{"compound": "monoclinic SbGa3NAs3", "space_group": "No. 6", "method": "OFR2", "average volume per atom [Å³ per atom]": 20.6}
{"compound": "trigonal ZrMoSe3Te", "space_group": "No. 156", "system": "at 1 GPa", "method": "rVV10", "average volume per atom [Å³ per atom]": 24.0}
{"compound": "monoclinic In2BiSbS2", "space_group": "No. 8", "system": "-1% uniaxial strain parallel to [010]", "method": "SevenNet-0+D3(BJ) (machine-learned potential)", "average volume per atom [Å³ per atom]": 27.3}
{"compound": "trigonal GaB2P2Sb", "space_group": "No. 156", "method": "MS0", "average volume per atom [Å³ per atom]": 16.6}
{"compound": "cubic perovskite BaMoO3", "space_group": "No. 221", "system": "-0.5% uniaxial strain parallel to [001]", "method": "r2SCAN", "average volume per atom [Å³ per atom]": 13.2}
{"compound": "cubic ZrWV4", "space_group": "No. 216", "method": "r2SCAN", "average volume per atom [Å³ per atom]": 15.2}
{"compound": "monoclinic Rh5Pb", "space_group": "No. 10", "method": "PBEsol", "remark": "doubtful: it relaxed to a cell whose proportions differ from the given one's by over 8%", "average volume per atom [Å³ per atom]": 14.9}
{"compound": "tetragonal CaLi2AlS4", "space_group": "No. 121", "method": "r2SCAN", "average volume per atom [Å³ per atom]": 19.6}
{"compound": "tetragonal KSrBi", "space_group": "No. 129", "method": "vdW-DF2", "average volume per atom [Å³ per atom]": 48.1}
{"compound": "rhombohedral RbK2LaBr6", "space_group": "No. 146", "system": "(0001) biaxial strain, ε = -0.5%", "method": "PBEsol", "average volume per atom [Å³ per atom]": 40.4}
{"compound": "cubic Fr2TlInCl6", "space_group": "No. 225", "method": "PET-MAD-S 1.6+D3(BJ) (machine-learned potential)", "average volume per atom [Å³ per atom]": 33.2}
{"compound": "monoclinic Zn3HgSSeTe2", "space_group": "No. 8", "method": "r2SCAN", "average volume per atom [Å³ per atom]": 26.2}